DFT results

Formula & Space group & Case & measured & Theory & Result \\
\hline
NbVGe2Sb2 & P4mm & neutral Sb antisite on the vanadium site, 24-atom cell & - & DFT-PBEsol & D(E) averaged from about 0.4 eV below to about 0.4 eV above E_F 0.461 states/eV per atom \\
Ir2Rh3NiPt & P-1 & - & - & HISS & D(E) averaged from about 0.4 eV below to about 0.4 eV above E_F 0.732 states/eV per atom; mixing enthalpy with respect to C2/m Ir2Rh3Pt2 and C2/m Ir2Rh3Ni2 -7.005 meV per atom \\
Sr2Pt4Zn3In & P-4m2 & - & - & DFT-r2SCAN & D(E) averaged from about 0.4 eV below to about 0.4 eV above E_F 0.327 states/eV per atom \\
Ta4AlC3 & P63/mmc & Fe substituting for Ta (3-fold site), 4.17% Fe & - & DFT-r2SCAN & D(E) averaged from about 0.4 eV below to about 0.4 eV above E_F 0.288 states/eV per atom \\
epsilon-Ti2N & - & vanadium substituting for Ti, 6.25% V & - & SCAN+rVV10 & D(E) averaged from about 0.4 eV below to about 0.4 eV above E_F 0.477 states/eV per atom \\
HfCu8In3 & P3m1 & neutral Cu vacancy (site 1 of 4), 36-atom cell & - & DFT-HSE06 & D(E) averaged from about 0.4 eV below to about 0.4 eV above E_F 0.256 states/eV per atom \\
Fe5Si3 & Im-3m & - & Fe5Si3 (D8_8 (Mn5Si3 type), P63/mcm): ordered moment 1.55 μB (for Fe, 0 K, 6g site) & DFT (LDA) & D(E) averaged from about 0.4 eV below to about 0.4 eV above E_F 0.674 states/eV per atom; spin polarisation of the electronic states near the Fermi level 11.31 %; largest local magnetic moment (spin contribution) 2.222 μ_B \\
Ba3Pd7Ag2 & C2/m & Zn substituting for Ag, 1 in 6 & - & BLYP & D(E) averaged from about 0.4 eV below to about 0.4 eV above E_F 0.285 states/eV per atom \\
LaYAgAl & P4mm & Pb substituting for Al, 1 in 8 & - & DFT-r2SCAN & D(E) averaged from about 0.4 eV below to about 0.4 eV above E_F 0.652 states/eV per atom \\
CaMg2Ir & Cmcm & - & - & DFT-r2SCAN & D(E) averaged from about 0.4 eV below to about 0.4 eV above E_F 0.408 states/eV per atom \\
ScTiCu4GaAl & P4/mmm & - & - & DFT (LDA) & D(E) averaged from about 0.4 eV below to about 0.4 eV above E_F 0.319 states/eV per atom \\
TaNb2W4Mo & Pmmm & neutral Ta-site vacancy, 32-atom cell & - & DFT-PBEsol & D(E) averaged from about 0.4 eV below to about 0.4 eV above E_F 0.625 states/eV per atom \\